NbNi4 (Imma) by r2SCAN+rVV10 -> formation energy from the elements -0.17 eV/atom